Relaxed structures from a DFT study of these cases:
- Mo(CO)6 adsorbed on a full inhibitor layer of 1,3-dimethylimidazol-2-ylidene (bound by IMe → C5H7N2* + ½ H2; 3.4 per nm²) on bare TiN(100)
- the reaction Mo(CO)6 → Mo(CO)5* + CO* at a full inhibitor layer of 1,3-dimethylimidazol-2-ylidene (bound by IMe → C5H7N2* + ½ H2; 3.4 per nm²) on bare TiN(100)
- the reaction [C5H7N2]* + Mo(CO)6 → [C5H7N2]Mo(CO)5* + CO at a full inhibitor layer of 1,3-dimethylimidazol-2-ylidene (bound by IMe → C5H7N2* + ½ H2; 3.4 per nm²) on bare TiN(100)
- Mo(CO)6 adsorbed on a full inhibitor layer of 1,3-dimethylimidazol-2-ylidene (bound by IMe → C5H7N2* + ½ H2; 3.4 per nm²), less one molecule per cell, on bare TiN(100)
- the reaction Mo(CO)6 → Mo(CO)5* + CO* at a full inhibitor layer of 1,3-dimethylimidazol-2-ylidene (bound by IMe → C5H7N2* + ½ H2; 3.4 per nm²), less one molecule per cell, on bare TiN(100)

They can include metastable forms and reference structures, such as a clean host or a free molecule. Learned potentials proposed many of the starting structures, and made any amorphous part.

A slab (C31H35MoN90O6Ti80), relaxed in r2SCAN+rVV10 with the first 80 atoms held:
243
Lattice="13.3585 0 0 0 13.3585 0 0 0 27.5" pbc="T T F"
N 0 0 6
N 6.679 0 6
Ti 4.676 0.668 6
Ti 11.355 0.668 6
N 2.672 1.336 6
N 9.351 1.336 6
Ti 0.668 2.004 6
Ti 7.347 2.004 6
N 5.343 2.672 6
N 12.023 2.672 6
Ti 3.34 3.34 6
Ti 10.019 3.34 6
N 1.336 4.008 6
N 8.015 4.008 6
Ti 6.011 4.676 6
Ti 12.691 4.676 6
N 4.008 5.343 6
N 10.687 5.343 6
Ti 2.004 6.011 6
Ti 8.683 6.011 6
N 0 6.679 6
N 6.679 6.679 6
Ti 4.676 7.347 6
Ti 11.355 7.347 6
N 2.672 8.015 6
N 9.351 8.015 6
Ti 0.668 8.683 6
Ti 7.347 8.683 6
N 5.343 9.351 6
N 12.023 9.351 6
Ti 3.34 10.019 6
Ti 10.019 10.019 6
N 1.336 10.687 6
N 8.015 10.687 6
Ti 6.011 11.355 6
Ti 12.691 11.355 6
N 4.008 12.023 6
N 10.687 12.023 6
Ti 2.004 12.691 6
Ti 8.683 12.691 6
Ti 0 0 8.112
Ti 6.679 0 8.112
N 4.676 0.668 8.112
N 11.355 0.668 8.112
Ti 2.672 1.336 8.112
Ti 9.351 1.336 8.112
N 0.668 2.004 8.112
N 7.347 2.004 8.112
Ti 5.343 2.672 8.112
Ti 12.023 2.672 8.112
N 3.34 3.34 8.112
N 10.019 3.34 8.112
Ti 1.336 4.008 8.112
Ti 8.015 4.008 8.112
N 6.011 4.676 8.112
N 12.691 4.676 8.112
Ti 4.008 5.343 8.112
Ti 10.687 5.343 8.112
N 2.004 6.011 8.112
N 8.683 6.011 8.112
Ti 0 6.679 8.112
Ti 6.679 6.679 8.112
N 4.676 7.347 8.112
N 11.355 7.347 8.112
Ti 2.672 8.015 8.112
Ti 9.351 8.015 8.112
N 0.668 8.683 8.112
N 7.347 8.683 8.112
Ti 5.343 9.351 8.112
Ti 12.023 9.351 8.112
N 3.34 10.019 8.112
N 10.019 10.019 8.112
Ti 1.336 10.687 8.112
Ti 8.015 10.687 8.112
N 6.011 11.355 8.112
N 12.691 11.355 8.112
Ti 4.008 12.023 8.112
Ti 10.687 12.023 8.112
N 2.004 12.691 8.112
N 8.683 12.691 8.112
Ti 4.695 0.657 10.242
N 12.017 2.665 10.248
Ti 3.352 3.359 10.241
N 1.335 3.997 10.243
N 8.014 3.997 10.219
Ti 6.002 4.642 10.25
Ti 12.689 4.646 10.233
N 4.009 5.338 10.23
N 10.688 5.342 10.244
Ti 2.01 5.971 10.224
Ti 8.677 5.975 10.248
N 0.003 6.68 10.234
N 6.679 6.678 10.241
Ti 4.661 7.315 10.221
Ti 11.342 7.33 10.221
N 2.673 8.013 10.233
N 9.352 8.019 10.232
Ti 0.687 8.715 10.228
Ti 7.366 8.715 10.22
N 5.343 9.352 10.233
N 12.023 9.355 10.233
Ti 3.335 10.058 10.219
Ti 10.016 10.061 10.227
N 1.335 10.69 10.242
N 8.013 10.694 10.232
Ti 6.019 11.387 10.232
Ti 12.702 11.379 10.243
N 4.006 12.031 10.245
N 10.69 12.033 10.241
Ti 8.669 12.672 10.24
N 0.006 0.006 10.251
N 6.686 0.008 10.251
Ti 11.376 0.657 10.252
N 2.671 1.332 10.253
N 9.35 1.339 10.251
Ti 0.648 2.012 10.254
Ti 7.321 2.015 10.256
N 5.335 2.663 10.256
Ti 10.03 3.359 10.265
Ti 1.989 12.664 10.255
Ti 2.665 1.328 12.236
Ti 9.355 1.341 12.231
Ti 0.003 6.685 12.206
Ti 6.674 6.694 12.218
Ti 2.677 8.004 12.217
Ti 9.347 8.025 12.218
Ti 5.347 9.346 12.204
Ti 12.029 9.347 12.214
N 3.318 3.326 12.334
Ti 8.012 4.027 12.343
N 5.996 4.686 12.318
N 12.691 4.705 12.317
Ti 10.678 5.374 12.311
N 8.68 6.059 12.349
N 3.36 9.988 12.309
N 6.004 11.347 12.313
N 12.691 11.329 12.339
N 8.7 12.703 12.323
N 4.666 0.66 12.381
N 11.337 0.677 12.357
N 0.681 1.999 12.365
N 7.345 1.993 12.372
Ti 5.336 2.678 12.447
Ti 12.026 2.693 12.398
N 10.027 3.335 12.373
Ti 1.329 4.009 12.421
Ti 4.015 5.346 12.375
N 1.996 6.026 12.352
N 4.682 7.358 12.36
N 11.366 7.371 12.359
N 0.669 8.665 12.367
N 7.34 8.679 12.36
N 10.028 10.007 12.357
Ti 1.359 10.667 12.389
Ti 8.013 10.681 12.37
Ti 4.004 12.006 12.426
Ti 10.69 12.02 12.419
N 2.01 12.695 12.368
Ti 13.338 13.347 12.4
Ti 6.682 13.356 12.442
C 7.886 4.465 14.432
O 10.719 5.542 14.498
H 10.216 1.174 14.644
C 12.271 2.887 14.639
C 1.101 4.144 14.63
C 4.183 5.173 14.584
C 1.704 10.579 14.617
C 7.854 10.857 14.584
C 4.004 11.625 14.624
C 10.812 12.016 14.63
C 6.955 13.213 14.643
C 13.068 13.151 14.622
C 5.118 2.828 14.655
H 3.995 7.971 14.737
H 8.119 8.086 14.682
H 12.462 9.99 14.68
H 2.333 7.312 14.837
H 4.854 10.952 14.805
H 2.487 0.145 14.854
H 7.706 0.614 14.904
H 1.686 1.739 14.886
H 4.401 2.048 14.949
H 0.979 5.215 14.852
H 9.766 8.74 14.934
H 10.711 10.986 14.99
H 9.947 12.542 15.046
H 6.063 2.575 15.15
H 13.122 8.379 15.099
H 6.037 0.148 15.163
H 2.005 3.833 15.167
N 2.831 10.999 15.249
N 7.401 11.95 15.247
H 4.228 12.528 15.204
H 9.41 2.639 15.286
N 13.331 3.461 15.268
N 4.65 4.087 15.252
C 3.303 7.381 15.341
N 12.013 12.578 15.259
C 1.831 0.802 15.424
C 8.757 8.659 15.356
C 13.013 9.416 15.426
C 10.161 1.871 15.48
O 7.786 4.916 15.483
N 0.55 0.153 15.63
C 10.986 5.587 15.634
N 3.844 6.055 15.565
N 0.946 10.042 15.617
N 8.191 9.978 15.57
N 11.469 2.463 15.658
H 3.15 7.874 16.297
H 8.825 8.141 16.309
H 2.285 1.013 16.391
H 9.892 1.313 16.376
H 12.456 9.441 16.362
C 13.184 3.407 16.641
C 4.595 4.292 16.616
C 2.764 10.737 16.604
C 7.463 11.754 16.612
C 12.203 12.581 16.628
C 4.086 5.533 16.817
C 1.576 10.132 16.838
C 7.963 10.51 16.82
C 11.993 2.776 16.891
C 0.042 13.169 16.863
H 4.941 3.549 17.313
H 0.626 3.688 17.303
O 0.905 6.984 17.31
H 3.569 11.002 17.268
H 11.472 12.162 17.299
H 7.148 12.515 17.306
C 13.262 6.409 17.352
Mo 11.476 5.472 17.584
H 3.883 6.084 17.718
H 1.126 9.762 17.743
H 8.18 9.964 17.722
H 0.573 0.007 17.778
H 11.581 2.384 17.804
C 9.698 4.531 17.988
C 10.718 7.18 18.105
O 8.714 4.008 18.267
O 10.283 8.215 18.4
C 12.064 5.002 19.489
O 12.393 4.729 20.558
